First-principles data

The reaction Si-O + HF → Si-F + H-O of one molecule with one Si-O bond in amorphous CaMgSi2O6 (at one 1.67 Å bond picked as typical, with the attacked Si bonded to 4 O, and the leaving O to 2 Si and 1 Ca at angles of 88° and 111° to the bond) was studied in r²SCAN+rVV10 (remark: this method missed its lab check on reaction energies; a learned potential made the glass; other bonds change too; the search is unsure in glasses with a metal), where its energy change on reaction, starting from the free gas and the gas-free glass (negative when favoured) equals -0.35 eV.
the first transition state in the aqueous cleavage of the Si-Ge bond of Si(OH)3-Ge(GeH3)3 (a cluster model of SiGe) by water (3 further explicit waters, in pure water, associative path; at this point: Si-O forms) was studied in ωB97M-V/SMD//B3LYP-D4, where its Wiberg bond order (WBO) of the silicon–germanium bond to the leaving group equals 0.86, its IAO-derived charge of the silicon center equals 1.57 e, its IAO atomic charge on the departing Ge atom equals -0.22 e and its bond order (Wiberg) of the nascent Si–O bond equals 0.22.
An In atom (bonded to 5 O; to 6 O without the defect; 2.13 Å from the defect) at an O vacancy with one H 3.4 Å away (charge -1; as H on metal; the missing O was bonded to 1 In, 1 Ga and 2 Zn; the metals nearest to the vacant site are In at 1.4 Å, In at 2.1 Å, In at 2.1 Å, Zn at 3.0 Å and Ga at 3.4 Å) in amorphous In-Ga-Zn oxide (In:Ga:Zn = 4:2:3) was studied in r2SCAN meta-GGA (remark: not checked against measurements; a learned potential made the glass; metals trap two of the electrons, and in HSE06 such forms are almost never as stable as charge +1; without the cell's charged background, about 0.2 eV higher per unit of positive charge; with the core hole its sign may differ), where its initial-state ΔBE(In 1s) vs. the In mean in the defect-free film equals 0.33 eV and its ΔEB(In 1s, initial state) with respect to the same site in the defect-free cell equals 0.40 eV.
In on Hf's site next to Nb on Hf's site in monoclinic HfO2 (P21/c) (charge -1, spin 1/2, about C1 symmetry, nucleus: O with 1 Nb at 1.94 Å, 1 Hf at 2.10 Å and 1 In at 2.13 Å, 1.94 Å from the atom with the most spin) was studied in HSE06 hybrid DFT (remark: the sign means little, as η is near 1), where its CQ(¹⁷O) equals -1.50 MHz and its EFG asymmetry parameter η equals 0.95.
Within BEEF-vdW on rev-vdW-DF2 geometries, an ordered monolayer of the thiol C12H26S (R-SH → RS* + ½ H2, R = dodecyl) on Co(0001) (clean surface) (molecular coverage 4.76 nm⁻², 1 per periodic cell) (remark: not checked against measurements; uncertain by about 0.2 μB) is found to have a coating-induced spin moment change of the ferromagnetic slab of -0.5 μB per molecule.
Within r²SCAN+rVV10, a shorted capacitor of tetragonal (P4mm) PbZr0.5Ti0.5O3 (001) between Ni-ended NiAl(001) electrodes (17 cation planes thick, ending in PbO, ordered alloy, CsCl-type NiAl strained to fit the film, abrupt single-domain model) (remark: not checked against measurements) is found to have a minimum principal strain of the electrode matched to the film (tensile positive) of -1.3 % and a max. principal electrode strain for lattice matching to the film (tensile > 0) of -1.3 %.
Mg dissolved in N5 Ta4 (I4/m) (element-rich limits at μi = μi(pure element) or where a vacancy formation energy reaches zero, other compounds neglected) was studied in RPBE on r²SCAN geometries (remark: not checked against measurements; this route is in doubt), where its activation energy for interstitial diffusion at equilibrium under Ta-rich conditions, referenced to the most stable site equals 4.38 eV and its activation energy for interstitial diffusion at equilibrium under N-rich conditions, referenced to the most stable site equals 6.02 eV.
A Ga atom (bonded to 5 O; 3.42 Å from the defect) at an O vacancy holding two H (charge 0; as two H on metals; the missing O was bonded to 4 Zn; nearest metals Zn at 1.8 Å, Zn at 2.1 Å, Zn at 2.4 Å, Zn at 2.8 Å and Ga at 3.4 Å) in a-In–Ga–Zn–O with cation ratio In:Ga:Zn = 1:3:6 was studied in r2SCAN meta-GGA (remark: such values missed their lab check; a learned potential made the glass), where its ⁷¹Ga quadrupole coupling constant (C_Q) equals -7.9 MHz and its EFG asymmetry parameter η equals 0.89.